Calculated properties

## trigonal MgCd₂HgS₄ (P3m1, trigonal), on the lattice of MgCd2HgSe4
DFT (PBEsol) results
elastic modulus C33: 62.67 GPa
elastic modulus C44: 16.88 GPa
ν_VRH: 0.242
polycrystalline longitudinal sound velocity: 3.617 km/s
S-wave velocity of the polycrystalline material: 2.110 km/s
Debye temperature ΘD from the average sound velocity: 229.7 K

## rhombohedral Sn₂Zn₂SeTe₃ (R3̄m, rhombohedral)
PET-OMAD-S (machine-learned potential) results
lowest Γ-point phonon frequency excluding acoustic modes (imaginary reported as negative): -49.80 cm-1

## tetragonal AgCuHgPbS₄ (I4̄, tetragonal)
r2SCAN meta-GGA results
cell volume per atom: 23.8 Å³ per atom

## monoclinic In₃Al₂Ga₂Sb₂As₅ (Cm, monoclinic)
r2SCAN+D3(BJ)-ATM results
cell volume per atom: 26.5 Å³ per atom

## C4N5S3 (P-1)
r2SCAN+D3(BJ) results
distance from N to its farthest first-shell neighbor: 1.627 Å

## monoclinic CoNi₅ (P2/m, monoclinic)
LAK results
net magnetic moment μ: 0.94 μB/atom

## tetragonal Ni₃AlSn₂ (P4/mmm, tetragonal), at 2.5 GPa
r2SCAN meta-GGA results
density of states N(E) averaged over approximately EF ± 0.2 eV: 0.304 states/eV per atom

## tetragonal Ga₂Al₄P₃Sb₃ (P4̄m2, tetragonal), P-4m2 order with 44% unlike pairs
AM05 results
E_rel (reference: P4̄m2 ordering, 22% unlike pairs): 0.915 meV atom⁻¹